Within r2SCAN ΔSCF on r2SCAN+rVV10 geometries, a C atom (bonded to H and 2 O, and to O of the surface) of intact adsorbed HCOOH on hydroxyl-terminated hexagonal La₂O₃(0001) with a surface OH density of 10.0 nm⁻² (at a coverage of 0.83/nm²) (remark: not checked against measurements; one of several forms of this termination; the surface is metastable, as it has a lower form; at best metastable, as a reacted form is lower; a bond of the surface opens; a little less sure, as it converged slowly) is found to have a shift in carbon 1s binding energy from that of carbon bonded to H and 2 O in HCOOH vapour of -3.03 eV and a final-state effect on the C 1s BE shift, referenced to C bonded to H and 2 O in the gas-phase HCOOH molecule of -2.13 eV.

Within ωB97M(2) with measured sublimation enthalpies, the reaction Pt(CH3)3Cp(g) + 5 chd(g) → Pt(s) + 5 C6H6(g) + CpH(g) + 3 H2(g) + 3 CH4(g) (chd: 1,3-cyclohexadiene) (remark: the same calculation in ωB97M-V missed its lab check) is found to have a Δ_rH(298 K) of -4.47 eV.

An ordered monolayer of the phosphonic acid C18H39O3P (R-PO(OH)2 → RPO3* + H2, R = octadecyl) on bare (111)-oriented nickel surface (Γ = 4.81 molecules nm⁻², 1/cell) was studied in rev-vdW-DF2 (remark: this kind of calculation missed its lab check; such tilts were far too large), where its chain tilt angle from the surface normal equals 36 °.

the gas-phase ligand exchange Pt(CH3)3Cp + Si2H6 → PtH(CH3)2Cp + CH3SiH2SiH3 was studied in r2SCAN-D4//ωB97X-D3(BJ) (remark: not checked against measurements), where its ΔH_rxn at 298 K equals -52.7 kJ mol⁻¹.

(CH₃)₃CNH₂* dissociation into (CH₃)₃CNH* + H* on the Mo(110) surface at an acac coverage of 2.3 nm⁻² (1.75 nm² cell, acac: acetylacetonate) was studied in RPBE//rev-vdW-DF2 (remark: the layer has a lower arrangement that the search missed; the barrier may be too high, as the path starts above the reactants' lowest state; the reactant is unbound in this method, so this means little), where its forward activation barrier from the adsorbed reactant equals 1.41 eV.

interstitially incorporated Fe in amorphous Al₂O₃ (charge +1, Fermi level at the gap centre, ⟨lowest-energy site⟩ averaged over the simulation cells) was studied in HSE06 on r2SCAN geometries (remark: not checked against measurements; a learned potential made the glass), where its solution energy relative to an isolated Fe atom equals -2.29 eV.

substitutional Ta on the Ru site in amorphous Ru₇₂B₂₈ (site-averaged) was studied in PBEsol on r2SCAN geometries (remark: the same calculation in r2SCAN missed its lab check; a learned potential made the glass; some hops differ from the host atom's; only 2 sites gave a value; sites were chosen for an easy hop of the host's atom), where its E_a(vacancy hop) − E_a(Ru self-hop), from barrier difference minus vacancy binding equals -0.54 eV.

Within r2SCAN+rVV10, Zn on the Sn site with a neighbouring S vacancy in a free-standing 1T-SnS₂ monolayer (remark: the same atoms are lower as another defect; one charge is never the lowest in HSE06 (negative U); an unsure charge correction; such values missed their lab check) is found to have a transition level ε(+/2+) measured from the VBM of 0.21 eV, a transition level ε(+/2+) measured down from the CBM of 1.74 eV and a CTL (+2/+1) w.r.t. vacuum of -6.90 eV.

Within r2SCAN with semicore states, an In atom (bonded to 6 O at 2.10 to 2.32 Å) in non-crystalline In–Ga–Zn oxide with [In]:[Ga]:[Zn] = 10:1:1 (defect-free, melt-quenched sample 6) (remark: such values missed their lab check, which had only other elements; a learned potential made the glass) is found to have a nuclear quadrupole interaction constant C_Q(¹¹⁵In) of 231 MHz.

Within PW6B95-D3(BJ)//ωB97X-D3(BJ), the gas-phase abstraction W(CH3)6 + NH2 → W(CH2)(CH3)5 + NH3 (remark: the same calculation in ωB97M-V missed its lab check on activation energies) is found to have a doublet TS enthalpy relative to isolated reactants (T = 298 K) of 7.5 kJ mol⁻¹.

ZrO₂, polar orthorhombic Pca21 structure, O sublattice 1.56% vacant with no charge compensation ((111) film at +2% biaxial strain, Zr32O63 cell, lowest unconstrained path found for polarization reversal in 32 formula units) was studied in r2SCAN+rVV10 (remark: the saddle is unconfirmed), where its V‡ per cation site equals 34.24 Å3 and its theoretical E_g (at the transition state) equals 1.7 eV.

Within r2SCAN+rVV10, orthorhombic Pca2₁ ZrO₂ (on a (101) polar-phase template at -3% epitaxial strain, each phase in its own minimum-energy orientation) (remark: not checked against measurements) is found to have a ΔE relative to the polar Pca2_1 film of 0.0 meV per formula unit.

Within PBEsol ΔSCF on r2SCAN geometries, the complex formed by titanium at the hafnium position and carbon at the oxygen position in HfZrO₄ (hafnium zirconium oxide) in Pc, #7 (polar orthorhombic phase, Hf and Zr in alternate (001) planes, charge +2, on the O site with 2 Hf at 2.04 to 2.13 Å and 1 Zr at 2.17 Å, atom: Ti with 6 O at 1.95 to 2.21 Å and 1 C at 1.98 Å, part of the defect) (remark: such values missed their lab check, which had only other elements) is found to have a Ti 2p XPS chemical shift vs. Ti on the Hf site (q = 0) of -1.11 eV.

Ca on La's site next to interstitial H in rhombohedral LaAlO3 in R-3c (in its lowest form at each charge) was studied in r²SCAN (remark: rough, as the host's stress is far from linear; not checked against measurements), where its relaxation volume in charge state 0 equals 0.9 Å3, its slope of the defect formation energy versus biaxial strain in the (001) plane (tensile positive) for charge state 0 equals -36 meV/%, its strain derivative of the defect formation energy for uniaxial stress along [100] (tensile strain positive), charge state 0, minimum over defect orientations equals -17 meV/% and its strain derivative of the defect formation energy for uniaxial stress along [100] (tensile strain positive), charge state 0, maximum over defect orientations equals -2 meV/%.

the Si-O bond-breaking step in wet etching of low-k SiCOH (modeled by the Si(CH₃)₂(OH)-OSi(OH)₃ cluster) by aqueous H₂PO₄⁻ (extra explicit waters: 3, etchant: 1 M, mechanism: associative) was studied in LC-ωPBE-D3(BJ)/SMD//B3LYP-D4 (remark: this method missed its lab check), where its relative Gibbs energy of the pre-reactive complex (25 °C, separated reactants as zero) equals -11.7 kJ mol⁻¹, its free energy of intermediate 1 (adduct) at 25 °C with respect to the separated reactants equals 81.7 kJ mol⁻¹, its free energy of the hydrogen-transfer transition state TS2 with respect to the isolated reactants at 25 °C equals 89.4 kJ mol⁻¹, its Gibbs free energy of the second intermediate (adduct) relative to the separated reactants at 25 °C equals 71.4 kJ mol⁻¹, its Gibbs free energy of the third transition state (Si–O cleavage with 2 H transfers) relative to the separated reactants at 25 °C equals 87.5 kJ mol⁻¹ and its Gibbs free energy of the product complex relative to the separated reactants at 25 °C equals -2.1 kJ mol⁻¹.

Within rev-vdW-DF2, the reaction Ru(acac)2(CO)2* → Ru(acac)2(CO)* + CO* on Ru(10-15) precovered with 5.9 Si per nm² (1.69 nm² cell, acac: acetylacetonate) is found to have a ruthenium-carbon distance in the activated complex (bond being broken) of 2.38 Å, a TS imaginary mode frequency with a frozen slab (absolute value) of 32 cm⁻¹, a total net Bader charge of the adsorbed species in the TS geometry of -0.78 e and a ΔZPE‡ (forward) of -0.01 eV.

The removal of one surface atom as NO(g) on initially bare ZrN(100), after adsorbing 14.3 O per nm² (0.84 nm² cell) was studied in rev-vdW-DF2//r2SCAN+rVV10 (remark: not checked against measurements; a rebuilt layer, which a real surface needn't reach; an upper bound; the slab may be too thin), where its energy required for removal at the least strongly held site found, any ligands being taken from the surface equals 6.64 eV.

Within HSE06 on r2SCAN geometries, an extra Ti atom in amorphous AlN (charge +2, Fermi level at mid-gap, mean over cells' lowest sites) (remark: not checked against measurements; a learned potential made the glass) is found to have a solution energy relative to an isolated Ti atom of -4.34 eV.

The reaction C2H4(g) → C2H4* (addition to dangling bonds; one C atom bonds to the bare site) at a bare Si atom on 3C-SiC(001)-2×1, otherwise covered with H (neighbouring Si site occupied by H, cell area 1.52 nm²) was studied in HSE06-D3(BJ)//r2SCAN+rVV10 (remark: r2SCAN+rVV10 missed its lab check on barriers), where its forward reaction barrier from the adsorbed state equals 0.03 eV, its E_TS − E(separated reactants) equals -0.23 eV, its reverse activation barrier E_a(rev) equals 0.77 eV and its ΔE‡_overall, largest rise from any state to a subsequent one equals 0.03 eV.

Within r²SCAN, an H atom (of a hydroxyl; nearest O at 0.976 and 2.14 Å; its O has In at 2.18 Å (which has 4 O), In at 2.24 Å (6 O), Ga at 2.24 Å (5 O)) at interstitial H (charge -1; as a hydroxyl; nearest metals In at 2.4 Å, Ga at 2.6 Å, In at 2.8 Å, Ga at 3.1 Å and Ga at 3.3 Å) in amorphous In-Ga-O with In:Ga = 1:1 (remark: such values missed their lab check, which had only other elements; a learned potential made the glass; metals trap two of the electrons, and in HSE06 such forms are almost never as stable as charge +1) is found to have a nuclear quadrupole coupling constant C_Q of ²H of 0.271 MHz and a quadrupole asymmetry parameter η of 0.05.

A C atom (in C2H5; bonded to 2 H and C, and to Ti of the surface) of the adsorbed product of the step GaEt3 → GaEt2* + Et* on bare (100) face of TiN (at a coverage of 0.86/nm²) was studied in r2SCAN ΔSCF on r2SCAN+rVV10 geometries (remark: its lab check passed, but had no case like this; the product may have lower forms), where its binding energy of the C 1s photoemission line (zero at the Fermi level, calibrated using one measured line) equals 283.29 eV.

Within r2SCAN with HSE06 band edges, iron at the titanium position in rhombohedral TiBaO₃ (μ_i = μ_i(pure element) for every species) (remark: not checked against measurements) is found to have a ΔH_f (E_F = E_VBM + E_g/2) of 5.91 eV and a ground-state defect charge for E_F − E_V = E_g/2 of -1 e.

Within binary-encounter-Bethe (BEB) theory on G0W0 levels//ωB97X-D3(BJ), gaseous InMe3(thf) (name: trimethyl(tetrahydrofuran)indium) (remark: this method missed its lab check) is found to have a peak electron-impact total ionization cross section (TICS) of 27.5 Å².

An O atom (bonded to 3 In and 2 Zn; to 3 In and 1 Zn without the defect; 3.96 Å from the defect) at an O vacancy holding one H (charge -1; as H on metal; the missing O was bonded to 1 In, 2 Ga and 1 Zn; nearest metals Ga at 1.8 Å, In at 1.9 Å, Ga at 2.3 Å, Zn at 2.3 Å and Ga at 3.5 Å) in amorphous In-Ga-Zn oxide (In:Ga:Zn = 3:2:1) was studied in LAK on r2SCAN geometries (remark: such values missed their lab check; a learned potential made the glass; metals trap two of the electrons, and in HSE06 such forms are almost never as stable as charge +1), where its nuclear quadrupole coupling constant C_Q of ¹⁷O equals 1.55 MHz.